DFT results

| crystal | space group | functional | E<sub>f</sub> [eV per atom] |
|---|---|---|---|
| Ge<sub>2</sub>Sb<sub>2</sub>O<sub>5</sub> | No. 164 | rev-vdW-DF2 | -0.93 |